Calculated properties

Within rev-vdW-DF2, CH2C* on O-precovered Ir(111), 7.8 O nm⁻² (1.03 nm² of surface per periodic cell) is found to have a shortest interfacial C–Ir bond, adsorbate C to surface Ir of 2.00 Å, a d(C–C) in the adsorbate of 1.41 Å and a C–H bond length in the adsorbate of 1.09 Å. An O atom (bonded to 1 In and 3 Zn; 3.75 Å from the defect) at an O vacancy (charge +2; the missing O was bonded to 1 In, 1 Ga and 1 Zn; nearest metals In at 2.6 Å, Zn at 2.9 Å and Zn at 3.4 Å) in amorphous InGaZnO4 of low density (5.24 g/cm³) was studied in DFT (r2SCAN) (remark: such values missed their lab check; a learned potential made the glass; includes a lasting rearrangement of the glass), where its electric quadrupole coupling constant C_Q of the O-17 nucleus equals 2.14 MHz and its asymmetry parameter η of the electric field gradient tensor equals 0.66. Within rev-vdW-DF2, an adlayer of SiH3 on Si-terminated CoSi2(111) (1.12 nm² cell) (remark: not checked against measurements) is found to have an adsorbate formation energy averaged over the layer, 6.3 nm⁻², with chemical potentials set by SiH4(g) and H2(g) of -0.67 eV, an adsorbate formation energy averaged over the layer, 7.2 nm⁻², with chemical potentials set by SiH4(g) and H2(g) of -0.58 eV and an adsorbate formation energy averaged over the layer, 8.1 nm⁻², with chemical potentials set by SiH4(g) and H2(g) of -0.48 eV. Within r2SCAN+rVV10, Fe single atom on pristine GaSe monolayer, free-standing (remark: not checked against measurements; a trap on the path costs more to leave) is found to have a ΔE‡ for passage through the sheet, relative to the landing site of 0.05 eV.